Computed values

crystal & space group & system & method & remark & result \\
\hline
Ti$_2$HfC$_3$ & P-3m1 & no spin & r²SCAN & - & heat of formation -0.97 eV per atom \\
MnCd$_3$Te$_4$ & I-42m & temperature: 300 & r²SCAN & without scattering by spins & lattice thermal conductivity along the most conductive direction at 300 K (BTE, r2SCAN) 4.97 W/m·K; directionally averaged lattice thermal conductivity κ$_l$ at 300 K for a monoisotopic composition (Peierls–Boltzmann equation, r2SCAN) 4.96 W/m·K; BTE-calculated LTC along the a axis at 300 K using r2SCAN 4.97 W/m·K; b-axis lattice thermal conductivity at 300 K from the Boltzmann transport equation with r2SCAN 4.97 W/m·K; c-axis phonon thermal conductivity κ$_{ph}$ at T = 300 K (Boltzmann transport equation, r²SCAN meta-GGA) 4.77 W/m·K \\
HgZnTeS & R3m & (01-18) surface & r²SCAN & - & surface energy σ 0.31 J/m^2 \\
PdLi$_2$ & P6/mmm & - & r²SCAN+rVV10, from the Fermi surface & - & average plasma frequency ω$_p$ 6.06 eV \\
WLa$_2$SrO$_7$ & P2$_1$/c & - & HSE & - & theoretical band-gap energy 4.51 eV \\
Fe$_8$CoCd$_3$O$_{16}$ & P-4m2 & - & Boltzmann equation in r²SCAN+U & - & coherence fraction κ$_C$/κ$_L$ at 300 K (r2SCAN+U, BTE) 7.00 %; mean relative phonon linewidth at 300 K (BTE, r2SCAN+U) 2.50 % \\
NbCrO$_4$ & C2/m & - & r²SCAN+U & - & average volume per atom 12.5 Å³ per atom \\
Nb5SiB2 & I4/mcm & (105) surface & r²SCAN & - & surface energy σ 2.95 J/m^2 \\
Ag2GaBSe4 & I-4 & - & r²SCAN & - & ε$_{elec}$ from r2SCAN 7.95 \\
Al$_5$Pd$_2$Sr & Immm & - & r²SCAN & - & heat of formation -0.66 eV per atom \\
Hf$_3$O$_3$N$_2$ & Cmcm & - & a fit to the RPA's screening (on r²SCAN's bands) & - & inverse screening radius 1.39 Å⁻¹ \\
Sn$_4$GeTe$_4$Se & R3m & - & HSE & - & highest Γ-point phonon frequency without LO–TO splitting (HSE06) 161 cm-1; IR intensity of the strongest mode (HSE06) 4624 km/mol per formula unit; volume-normalised total infrared band strength at the HSE06 level 21.74 km/mol per Å³; fraction of the total IR intensity in the strongest line (HSE06) 70 %; position of the strongest IR peak (HSE06) 67 cm-1 \\
Pd$_5$Rh$_4$ & I4/mmm & - & OFR2 & - & heat of formation 0.09 eV per atom \\
V$_3$Y$_2$O$_9$ & P2$_1$ & - & r²SCAN+U & - & largest local moment 0.82 μB; saturation magnetization 0.22 T; ferromagnetic stabilization energy relative to the lowest competing magnetic order 2 meV per magnetic atom \\
InPt$_7$Ge$_2$ & I4/mmm & - & r²SCAN & - & rigidity modulus 57 GPa; tensile modulus 158 GPa \\
Sn$_2$Zn$_2$As$_3$P & C2 & - & r²SCAN+rVV10 & - & magnetic moment 0.00 μB per atom \\